ilmenite-type MnNaCl₃, neutral Clᵢ defect, 30 atoms/cell; HLE17; net spin moment of the cell: 29 μB; largest spin moment on one atom: 4.629 μB
CaSr₂SbBr₃ (P4/mmm), neutral V(Ca) defect, 28 atoms/cell; r²SCAN (remark: doubtful: the moment doesn't fit the electron count, so bands are partly filled on this k-mesh); net spin moment of the cell: 1.332 μB; largest spin moment on one atom: 0.296 μB
LaNiO2 (P4/mmm), Al substituting for Ni, 1 in 8; HISS; net spin moment of the cell: 1.889 μB; largest spin moment on one atom: 1.386 μB
Sr3Al2MoO9 (P-3m1), N substituting for O (next to 1 Al and 1 Mo), 11.1% N; SOGGA (remark: doubtful: the moment doesn't fit the electron count, so bands are partly filled on this k-mesh); net spin moment of the cell: 0.565 μB; largest spin moment on one atom: 0.094 μB
Cu₂MgSiSe₄ (Pmn2₁), W(Si) defect, substituted fraction x = 1/4; r²SCAN; net spin moment of the cell: 2 μB; largest spin moment on one atom: 1.243 μB
FeRbO₆I (P312), neutral Arᵢ defect, 27 atoms/cell; HLE16; net spin moment of the cell: 12.01 μB; largest spin moment on one atom: 3.476 μB
Al₂Ga₅P₇ (R3m), neutral V(P) defect (site 3 of 7), 42 atoms/cell; r²SCAN (remark: doubtful); net spin moment of the cell: 1 μB; largest spin moment on one atom: 0.106 μB
AlInO₃ (R3), neutral V(In) defect (3-fold site), 40 atoms/cell; LDA; net spin moment of the cell: 3 μB; largest spin moment on one atom: 0.581 μB
Al₂GaSc₂N₅ (R3m), neutral V(Al) defect (site 1 of 2), 40 atoms/cell; HSE06 (remark: doubtful); net spin moment of the cell: 0.500 μB; largest spin moment on one atom: 0.378 μB
ZnPd₂Pt₅ (Pbam), Mn(Pt) defect (site 3 of 3), 5% Mn doping; r²SCAN (remark: doubtful); net spin moment of the cell: 6.099 μB
Te₄O₉ (R3̄), Ge(Te) defect (6-fold site), substituted fraction x = 1/8; rev-vdW-DF2 (remark: doubtful: the moment doesn't fit the electron count, so bands are partly filled on this k-mesh); net spin moment of the cell: 1.858 μB; largest spin moment on one atom: 0.135 μB
pyrite PtN₂, vanadium at the Pt position, substituted fraction x = 1/8; MN15 (remark: doubtful); net spin moment of the cell: 1 μB
WBa₂O₅ (Pnma), Co(W) defect, substituted fraction x = 1/4; r2SCAN+rVV10; net spin moment of the cell: 3 μB; largest spin moment on one atom: 1.650 μB
ScBa₂SbO₆ (Fm3̄m), Sn(Sb) defect, substituted fraction x = 1/4; r2SCAN+rVV10 (remark: doubtful); net spin moment of the cell: 0.293 μB; largest spin moment on one atom: 0.024 μB
chalcopyrite MgSiAs2 (I-42d), Sn substituting for As, 5% Sn; PBEsol; net spin moment of the cell: 1 μB; largest spin moment on one atom: 0.176 μB
trirutile VTa₂O₆, Se(O) defect (site 2 of 2), substituted fraction x = 1/24; N12 (remark: not the ground state); net spin moment of the cell: 12 μB; largest spin moment on one atom: 2.409 μB
In6PAs4Sb (P3m1), neutral In vacancy (site 2 of 6), 36-atom cell; r²SCAN (remark: doubtful: the moment doesn't fit the electron count, so bands are partly filled on this k-mesh); net spin moment of the cell: 1.667 μB; largest spin moment on one atom: 0.336 μB
Pb₈S₅Se₃ (P2/m), P(Se) defect (site 1 of 2), substituted fraction x = 1/6; HSE06 (remark: doubtful); net spin moment of the cell: 0.000 μB; largest spin moment on one atom: 0.000 μB
Al₇P₂As₅ (I4̄m2), neutral Al(As) defect (site 2 of 3), 70 atoms/cell; PBEsol+SOC; net spin moment of the cell: 2 μB; largest spin moment on one atom: 0.157 μB; largest orbital moment on one atom, in size: 0.001 μB
LiNaH₂S₂ (C2), I(S) defect, substituted fraction x = 1/8; PBEsol+D3 (remark: doubtful); net spin moment of the cell: 0.333 μB
VTiSc₂O₆ (R3), neutral v(V) defect, 40 atoms/cell; PBEsol (remark: not the ground state); net spin moment of the cell: 7 μB; largest spin moment on one atom: 1.534 μB
Bi₂Fe (I4/mcm), Cd(Bi) defect, substituted fraction x = 1/16; r²SCAN (remark: doubtful); net spin moment of the cell: 20.75 μB
VOF2 (Pnn2), N substituting for O, 1 in 8; PBEsol; net spin moment of the cell: 7 μB; largest spin moment on one atom: 0.780 μB
KFeO2 (I-42d), Rb substituting for K, 1 in 8; optB86b-vdW; net spin moment of the cell: 0.000 μB; largest spin moment on one atom: 3.436 μB
HgAg₂GeS₂Se₂ (C2), Ga(Hg) defect, substituted fraction x = 1/4; HSE06 (remark: doubtful); net spin moment of the cell: 0.500 μB; largest spin moment on one atom: 0.059 μB
CaCs₂Cl₂I₂ (I4/mmm), Te(Cl) defect, substituted fraction x = 1/10; r²SCAN; net spin moment of the cell: 1 μB; largest spin moment on one atom: 0.574 μB
InBa₃S₄Cl (I4/mcm), neutral V(In) defect, 36 atoms/cell; EV93; net spin moment of the cell: 1.036 μB; largest spin moment on one atom: 0.278 μB
chalcopyrite AlCuS₂, Cr(Cu) defect, substituted fraction x = 1/10; r²SCAN; net spin moment of the cell: 5 μB; largest spin moment on one atom: 3.908 μB
Bi₂MnGeS₆ (R3), neutral V(Bi) defect (site 1 of 2), 30 atoms/cell; AM05 (remark: not the ground state; doubtful: the cells may differ in a second way, such as a distortion that only some of them made, so their differences needn't come from the stated change); net spin moment of the cell: 10 μB; largest spin moment on one atom: 3.950 μB
Ba3V2O8 (R-3m), Cr substituting for V, 1 in 4; r²SCAN; net spin moment of the cell: 1 μB; largest spin moment on one atom: 0.987 μB
FeLa₃O₆ (Cmc2₁), N(O) defect (site 3 of 4), 8.33% N doping; LDA; net spin moment of the cell: 9 μB; largest spin moment on one atom: 3.893 μB
MnBaS₂O₈ (R3̄), neutral Cuᵢ defect, 36 atoms/cell; PBEsol; net spin moment of the cell: 14 μB; largest spin moment on one atom: 4.287 μB